When the reaction Mo(N(CH3)2)4* → Mo(N(CH3)2)3* + N(CH3)2* on Mo(110) precovered with 11.4 O per nm² (slab cell with a surface area of 1.75 nm²) is calculated with harmonic transition-state theory on r2SCAN+rVV10//rev-vdW-DF2 (remark: the same calculation in rev-vdW-DF2 missed its lab check on clean surfaces' barriers; the layer has a lower arrangement that the search missed; the saddle has no imaginary mode on a rigid slab; the layer rearranges into a higher form than its reference, and a lower one may exist; getting through the layer probably has a higher barrier; may be too fast, as any rise to the separated fragments isn't counted), the decadic logarithm of the reactive sticking coefficient at 300 °C in the absence of blocking by the layer is 0.0.